First-principles data

Compound, Symmetry, System, Functional, Formation energy [eV]
Cd₂Zn₂SeTe₃, "Pm, No. 6", "neutral Cd vacancy (next to 2 Se and 2 Te), relative to the pure elements, supercell of 32 atoms", DFT-PBEsol, 2.6